{"compound": "Sb2SeTe2", "space_group": "R3m", "system": "nanosheet, layer number N = 1", "method": "DFT (LDA)", "remark": "doubtful", "EA [eV]": 4.35}